Calculated properties

the reaction BF3* → BF2* + F* on Mo(111) by harmonic transition-state theory on rev-vdW-DF2 (remark: this method missed its lab check on barriers) → log10 of the rate constant of the forward reaction in s⁻¹ at 200 °C 9.8, log10 of the rate constant of the forward reaction in s⁻¹ at 300 °C 10.4, log10 of the rate constant of the forward reaction in s⁻¹ at 400 °C 10.9, log10 of the backward rate constant in site⁻¹ s⁻¹ at 300 °C and unit coverages 10.8, log₁₀ of the surface reaction probability per collision from the gas phase at 300 °C 0.0